Simulation summary

r2SCAN+rVV10 gives the rhombohedral GaF3(01-12)/rhombohedral RhF3(01-12) interface a work of separation (WoS) of 2.15 J/m^2, a shortest nearest-neighbor distance across the interface of 1.89 Å and an interface dipole (ID) of 0.653 eV.